{"compound": "InPS₃Se", "space_group": "P1", "system": "electron carriers", "method": "r²SCAN with spin–orbit coupling", "maximum PF/τ at room temperature with a Seebeck coefficient of at least 100 μV/K in magnitude [×10¹⁰ W/(m K² s)]": 8.0}